crystal; symmetry; system; theory; result
rhombohedral Nb2Mn3Ge; R-3m, rhombohedral; Ta_Nb, Ta doping level: 25%; r2SCAN meta-GGA; "density of electronic states g(E) within roughly 0.4 eV on either side of the Fermi level 0.767 states/eV per atom; near-EF spin polarization 3.28 %; net spin magnetic moment per cell 9.596 μB; highest spin moment of any atom 2.188 μB"
Pt2NiCu3; C2/m; (100) surface, 3.9 Å film; HSE12s; density of electronic states g(E) within roughly 0.2 eV on either side of the Fermi level 0.494 states/eV per atom
monoclinic ordered Ga0.6Al0.4As0.5P0.3Sb0.2; C2, monoclinic; -; HSE06 hybrid DFT; "mean separation ⟨d⟩ between phosphorus and its 4 closest neighbors 2.404 Å; mean separation ⟨d⟩ between arsenic and its 4 closest neighbors 2.464 Å"
monoclinic Ca2Ge3O8; C2/m, monoclinic; (110) face, d_slab = 10.3 Å; HISS; calculated minimum vertical band gap 5.811 eV